Simulation summary

Compound  Space group  System  Functional  Remark  Surface energy [J/m²]  experiment
orthorhombic Cu₂GeSe₃(0 1 0) slab  -  17.8 Å film  PET-MAD-S 1.6 (machine-learned potential)  -  0.3  -
TiMoC(1 0 0) slab  I4̄m2, No. 119  4.3 Å film  PBE  -  2.0  -
RhPd(101̄1) slab  R3̄m, No. 166  9.3 Å film  PET-OMat-S (machine-learned potential)  -  1.8  -
Mg2PtAg  P4/mmm  (110) surface, 8.8 Å film  PBEsol  -  1.1  -
TaWSi₄(0 1 0) slab  Cmmm, No. 65  11.9 Å film  r2SCAN+SOC  doubtful: it includes the strain energy of another functional's geometry  2.3  -
Li₂TaNbO₆(112̄0) slab  R3̄, No. 148  7.7 Å film  SevenNet-l3i5+D3(BJ) (machine-learned potential)  -  1.3  -
TiVSi4  P2/c  (001) surface, 11.5 Å film  PBE  doubtful: it includes the strain energy of another functional's geometry  1.9  -
zinc-blende ZnSe(1 1 0) slab  F4̄3m, No. 216  4.0 Å film  PBE  doubtful: it includes the strain energy of another functional's geometry  0.2  surface energy = 0.6 J/m² ((110) face, fracture energy, fracture experiments)
Si2GeN4  P21/m  (010) surface, 7.4 Å film  PBEsol  -  2.6  -
InScSe₃(112̄0) slab  P6₃/mmc, No. 194  8.6 Å film  PET-OMat-S (machine-learned potential)  -  0.1  -
Pt2NiCuAl5  P3m1  (11-20) surface, 8.1 Å film  PBE  doubtful: it includes the strain energy of another functional's geometry  1.4  -
Sc4AlN5  C2/m  (100) surface, 9.0 Å film  optB86b-vdW  doubtful: it includes the strain energy of another functional's geometry  3.8  -
CaAgAs(112̄0) slab  P6₃/mmc, No. 194  8.8 Å film  PET-MAD-S 1.6 (machine-learned potential)  -  0.9  -
ZnSiP₂(112̄0) slab  P3m1, No. 156  3.7 Å film  MACE-MPA-0 (machine-learned potential)  -  0.5  -
NbAs₂(1 0 0) slab  C2/m, No. 12  12.2 Å film  PBEsol  -  1.7  -
cubic Li₂S(1 1 0) slab  -  10.1 Å film  PET-MAD-S 1.6 (machine-learned potential)  -  0.6  -
ordered In₀.₄Ga₀.₆P(112̄0) slab  R3m, No. 160  7.9 Å film  PET-OMat-S (machine-learned potential)  -  0.6  -
ScNbSi₂(1 0 0) slab  Pmn2₁, No. 31  5.5 Å film  PBE  doubtful: it includes the strain energy of another functional's geometry  1.7  -
orthorhombic tridymite (SiO₂)  C222₁, No. 20  (1 1 0) face, 13.2 Å film  PBE  -  1.7  SiO2 (amorphous): mean surface energy = 0.27 J/m² (surface enthalpy)
BiYO₂Te(1 0 0) slab  I4mm, No. 107  7.8 Å film  MACE-MPA-0 (machine-learned potential)  -  0.6  -
Pb₄SnSe₅(1 1 0) slab  I4/mmm, No. 139  12.1 Å film  PET-MAD-S 1.6 (machine-learned potential)  -  0.2  -
Ti₃CN₂(0 1 0) slab  Immm, No. 71  6.3 Å film  PBEsol  -  1.6  -
Sc2CN  P4/mmm  (110) surface, 9.2 Å film  PBE  -  1.2  -
beta-NaAlO₂(0 1 0) slab  -  3.5 Å film  PBEsol  doubtful: it includes the strain energy of another functional's geometry  1.4  -